DFT results

rhombohedral YOF [R-3m], interstitial Cr by HSE06 => distance from the Cr atom to its nearest neighbour, O (charge -2) 2.19 Å